Simulation summary

crystal  space group  case  theory  electronic density of states near the Fermi level (within about 0.4 eV) [states/eV per atom]
Se₇S  I4/mmm  -  PBE  0.550
WReO₆  P4/mmm  substitutional chlorine impurity at the oxygen site (next to 2 W), 4.17% Cl-doped  PBE  0.215
Si₂CGe  P-4m2  -  r²SCAN+D3(BJ)-ATM+SOC  0.161
HfTiN2  P4/mmm  Na substituting for Hf, 1 in 8  PBEsol  0.378